Computed values

Compound; Case; Theory; Remark; Dissociation energy at 0 K [eV]
the gas-phase dissociation CH2FCF3 → CF3CH2 + F; parent molecule: 1,1,1,2-tetrafluoroethane; CCSD(T)//ωB97X-D3(BJ); not checked against measurements; 4.69